First-principles data

crystal	space group	system	method	result
InP	-	complex formed by a phosphorus-on-indium antisite and beryllium incorporated on the indium sublattice, charge +1, atom: Be with 4 P at 2.19 to 2.49 Å, part of the defect	r2SCAN	net Bader charge on Be in the ground state 1.56 e
TiTaN2	I41/amd	Be migration by the vacancy mechanism, an ordered alloy, on N's site, paired with a vacancy of N	r2SCAN	q_Bader(Be) at the transition state 0.20 e; magnetic moment of Be at the transition state 0 μ_B; saddle-point relaxation volume 7.5 Å^3; shortest Be–Ti separation in the transition-state geometry 2.15 Å; shortest Be–Ta separation in the transition-state geometry 2.17 Å
GaAs	-	complex formed by a gallium-on-arsenic antisite and beryllium incorporated on the gallium sublattice, charge -1, atom: Be with 3 As at 2.21 Å, part of the defect	r2SCAN	net Bader charge on Be in the ground state 1.53 e
h-BN	-	complex formed by a nitrogen-on-boron antisite and beryllium incorporated on the boron sublattice, at the measured lattice, charge -1, atom: Be with 3 N at 1.54 to 1.56 Å, part of the defect	r2SCAN	net Bader charge on Be in the ground state 1.66 e
4H-SiC	-	beryllium incorporated on the carbon sublattice, 4H polytype, charge +2, on the C site with 4 Si at 1.89 Å, atom: Be with 3 C at 1.83 to 1.84 Å and 6 Si at 2.20 to 2.44 Å, part of the defect	r2SCAN	net Bader charge on Be in the ground state 1.52 e
Pt	Fm-3m	Be on Pt's site at the intrinsic stacking fault on (111)	r2SCAN	beryllium Bader net charge at the nearest site to the fault plane 1.62 e; d_NN(Be), site closest to fault plane 2.563 Å; Bader charge on Be in the bulk-like region far from the fault 1.63 e; shortest bond length of Be in the bulk-like region away from the fault 2.703 Å; defect relaxation volume away from the fault, in the bulk-like region -5.1 Å^3
MoC	P-6m2	Be migration by the vacancy mechanism, on Mo's site, paired with a vacancy of Mo	r2SCAN	q_Bader(Be) at the transition state 1.64 e; magnetic moment of Be at the transition state 0 μ_B; saddle-point relaxation volume -1.4 Å^3; shortest Be–C separation in the transition-state geometry 1.94 Å; shortest Be–Mo separation in the transition-state geometry 2.50 Å